DFT results

Within DFT-r2SCAN, LaSc$_{2}$Si$_{4}$ (Immm) (-1.5% isotropic strain within the (001) plane) is found to have a maximum distance from Sc to its first-shell neighbors of 2.850 angstrom and a strain perpendicular to the (001) plane of 0.655 %.

Within DFT-r2SCAN, Sc$_{2}$Cu$_{6}$Ge (C2/m) (under an applied pressure of 6 GPa) is found to have a maximum distance from Sc to its first-shell neighbors of 3.355 angstrom and a volume change of -4.328 %.

Sc$_{4}$O (Cmce) was studied in DFT-r2SCAN, where its maximum distance from Sc to its first-shell neighbors equals 2.242 angstrom.